{"compound": "intermetallic Pd2AgGa2", "space_group": "P4/mbm, no. 127", "method": "r2SCAN", "mean Bader basin volume (Pd) [Å³]": 17.3, "mean Bader basin volume (Ag) [Å³]": 17.6, "mean Bader basin volume (Ga) [Å³]": 12.4}
{"compound": "Rh9Y3Si2Sb3", "space_group": "P-62m, no. 189", "method": "r2SCAN", "mean Bader basin volume (Y) [Å³]": 13.9, "mean Bader basin volume (Rh) [Å³]": 18.6, "mean Bader basin volume (Si) [Å³]": 11.4, "mean Bader basin volume (Sb) [Å³]": 18.9}